Computed values

orthorhombic Ba₄PS₂ (space group Cmcm, No. 63) | r2SCAN+rVV10 | barium 5p band centre (filled states only, valence band top at zero): -14.18 eV | phosphorus 3p band centre (filled states only, valence band top at zero): -1.81 eV | sulfur 3p band centre (filled states only, valence band top at zero): -3.57 eV
orthorhombic AuPd₄Co (space group Pmmm, No. 47) | r2SCAN+SOC | orbital contribution to the Au magnetic moment with spins oriented along the c axis: 0.011 μB
low-pressure Mg₃BN₃, conduction electrons | r2SCAN+SOC | maximum power factor per unit relaxation time (PF/τ) at 300 K: 2.5 ×10¹⁰ W/(m K² s)
triclinic MoNb₂O₈ (space group P1, No. 1), vacant oxygen site, site 1a at 1.0 0.55 0.0, in the growth that favours it most | r2SCAN with HSE06 band edges (remark: further charges may be stable) | formation energy (EF = Eg/2): -0.66 eV
monoclinic PtBaSi₄ (space group C2/m, No. 12) | r²SCAN | Vzz(Pt): 6.99 ×10²¹ V/m² | EFG asymmetry (Pt): 0.44
ZnS (space group P3m1), holes | r2SCAN+SOC | absolute Seebeck coefficient S(T = 900 K) at doping level N = 1e+18 cm⁻³: 727 μV/K | absolute Seebeck coefficient S(T = 900 K) at doping level N = 1e+19 cm⁻³: 529 μV/K | absolute Seebeck coefficient S(T = 900 K) at doping level N = 1e+20 cm⁻³: 333 μV/K | absolute Seebeck coefficient S(T = 900 K) at doping level N = 1e+21 cm⁻³: 154 μV/K
monoclinic RuSm₂Ge₂ (space group C2/m, No. 12) | r²SCAN | distance to the convex hull: 16 meV/atom
K2ScCrS4 (space group P2/m) | r2SCAN+SOC | magnetic anisotropy energy density: 0.010 MJ/m³ | E_MCA: 0.011 meV per magnetic atom
tetragonal Pd₂CeGe₂ (space group I4/mmm, No. 139) | r²SCAN (remark: without LO-TO splitting) | top zone-centre optical mode: 235 cm-1
tetragonal NiFeYP₂ (space group I4̄m2, No. 119) | r2SCAN+SOC | orbital contribution to the Y magnetic moment with spins oriented along the c axis: -0.005 μB | orbital contribution to the Fe magnetic moment with spins oriented along the c axis: 0.034 μB | mL(Y) with spins along the a direction: -0.007 μB | mL(Fe) with spins along the a direction: 0.031 μB
tetragonal PdNi₂Cr (space group P4/mmm, No. 123) | r2SCAN+SOC | orbital contribution to the Cr magnetic moment with spins oriented along the c axis: -0.004 μB | mL(Cr) with spins along the a direction: 0.005 μB
orthorhombic Cu₂TlO₂ (space group Imma, No. 74), at 300 K | r²SCAN | heat-carrier mean free path (median): 11 nm | median group velocity vg of the heat carriers: 1.5 km s⁻¹ | median relaxation time τ of the heat carriers: 7.3 ps
Rb2AuF6 (space group C2/m), 197Au Mössbauer spectrum | r²SCAN | Mössbauer quadrupole splitting of gold: -2.74 mm/s | Vzz(Au): -25.8 ×10²¹ V/m² | EFG asymmetry (Au): 0.08
rhombohedral Ir₃PdBa₂O₁₂ (space group R3̄m, No. 166) | r²SCAN | Ir NQCC (absolute value): 547 MHz | frequency of the uppermost Ir NQR line: 290 MHz
bixbyite Dy₂O₃, zirconium on the dysprosium site, site 8a at 0 0 0, in the growth that favours it most | r2SCAN with HSE06 band edges (remark: further charges may be stable) | formation energy (EF = Eg/2): -1.44 eV
β-MgMoO4 (space group C2/m), at 300 K | r²SCAN | 4ph percentage of the scattering rate of heat-carrying modes: 15 | coherences' conductivity κC as a percentage of total lattice thermal conductivity: 22
ML BiOI contacted by Pt(110) | r2SCAN+rVV10 with HSE06 band edges (remark: this method failed a lab check: a barrier's change between two contacts, against spectra) | n-type Schottky barrier height: -0.43 eV
HfPd on amorphous SiO2 | r²SCAN (remark: a learned potential made the glass) | unrelaxed work of adhesion: 1.805 J m-2
La6CoRh2Au (space group R3), 197Au Mössbauer spectrum | r²SCAN | Mössbauer quadrupole splitting of gold: -1.73 mm/s | Vzz(Au): -16.3 ×10²¹ V/m² | EFG asymmetry (Au): 0.00
orthorhombic Pt₂YCe (space group Amm2, No. 38) | r²SCAN | average QTAIM charge of Ce: 1.50 e | average QTAIM charge of Y: 1.75 e | average QTAIM charge of Pt: -1.62 e
Ba3PtZn3 (space group C2/m) | r²SCAN | Vzz(Pt): -15.6 ×10²¹ V/m² | EFG asymmetry (Pt): 0.96
Y2Fe2Rh2IrB4 (space group Fmmm), 193Ir Mössbauer spectrum | r²SCAN | Mössbauer quadrupole splitting of iridium: 2.55 mm/s | Vzz(Ir): 16.4 ×10²¹ V/m² | EFG asymmetry (Ir): 0.24
LaIrSn2 (space group Immm), 193Ir Mössbauer spectrum | r²SCAN | Mössbauer quadrupole splitting of iridium: 2.57 mm/s | Vzz(Ir): 14.5 ×10²¹ V/m² | EFG asymmetry (Ir): 0.97
LaNi₂(111) [Fd3̄m] with an Al(111) [Fm3̄m] overlayer | r2SCAN+rVV10 | contact potential across the interface: 0.99 eV
trigonal AuSbTe (space group P3m1, No. 156), gold-197 Mössbauer spectra | r2SCAN+rVV10 | Mössbauer quadrupole splitting of gold: 0.13 mm/s | Vzz(Au): 1.25 ×10²¹ V/m² | EFG asymmetry (Au): 0.00
triclinic C₂₀H₁₀Cl₂N₂O₂ (space group P1̄, No. 2) | r2SCAN+rVV10 shifted to the HSE06 gap | absorption coefficient at 589 nm from direct transitions: 6.6 per μm
orthorhombic VAuK₂Se₄ (space group Fddd, No. 70) | r2SCAN+rVV10 | Au NQCC (absolute value): 159 MHz | frequency of the uppermost Au NQR line: 79.8 MHz
orthorhombic IrZrP (space group Pnma, No. 62) | r²SCAN | Ir NQCC (absolute value): 71.6 MHz | frequency of the uppermost Ir NQR line: 35.8 MHz
hexagonal Zn₂Ba₂Sb₂O (space group P6₃/mmc, No. 194) | r2SCAN+SOC (remark: The undoped crystal's own electrons and holes change the coefficient by 10 μV/K or more up to 10¹⁹ per cm³ at 900 K, and the second set's often at heavier doping and lower temperature too. Those values hang on the gap, and on giving electrons and holes the same relaxation time. r2SCAN usually makes a gap too narrow. HSE06 gives these bands a gap of 0.85 eV) | intrinsic a-axis conductivity normalised by the relaxation time τ at 300 K: 9.2e-06 ×10¹⁸ per Ω m s
monoclinic MoY₂O₆ (space group C2/c, No. 15), conduction electrons | r2SCAN+SOC (remark: The electrons are so heavy that they may hop rather than move in bands, which the calculation assumes) | maximum power factor per unit relaxation time (PF/τ) at 600 K: 5.6 ×10¹⁰ W/(m K² s) | maximum power factor per unit relaxation time (PF/τ) at 900 K: 5.6 ×10¹⁰ W/(m K² s)
cubic AlRuCoSc (space group F4̄3m, No. 216) | r2SCAN+SOC | Sc orbital moment for magnetization along [1 1̄ 1]: -0.006 μB | Co orbital moment for magnetization along [1 1̄ 1]: 0.046 μB | Ru orbital moment for magnetization along [1 1̄ 1]: 0.005 μB | Sc orbital moment for magnetization along [110]: -0.005 μB | Co orbital moment for magnetization along [110]: 0.043 μB
rhombohedral Pt₃Li₃O₈ (space group R3̄m, No. 166) | r²SCAN | distance between the nearest lithium and oxygen atoms: 1.98 Å | distance between the nearest platinum and oxygen atoms: 2.00 Å